Compound  Case  Method  Remark  Result
amorphous phase of In-Ga-Zn-O with 1:1:4 cation stoichiometry  Zn atom (with a share of the trapped electrons; neighbours O at 2.04, 2.11, 2.29 and 2.44 Å; nearest metal Ga at 2.44 Å; 5.19 Å from the defect) at an O vacancy holding one H (charge -1; as H on metal; the missing O was bonded to 2 Ga and 1 Zn; nearest metals Ga at 1.8 Å, Zn at 1.9 Å, Ga at 2.7 Å, Ga at 3.1 Å and Ga at 3.4 Å)  LAK on r2SCAN geometries  such values missed their lab check; a learned potential made the glass; it may ionize in a larger cell; metals trap two of the electrons, and in HSE06 such forms are almost never as stable as charge +1; the sign means little, as η is near 1  electric quadrupole interaction constant C_Q(⁶⁷Zn) -17.4 MHz; quadrupolar asymmetry 0.85
BPSG with an atomic ratio B:P:Si = 3:2:14 (modeled as Si28B6P4O75)  reaction P=O + HF → P(F)-OH of one molecule with one P=O bond, at the bond giving the lowest saddle point located  r2SCAN on r2SCAN+rVV10 geometries  barely checked against measurements; the glass is a bond-switching model; probably about 0.2 eV too low, to judge by coupled cluster on molecules  activation energy E_a from the lowest-energy pre-reaction state at the bond 0.53 eV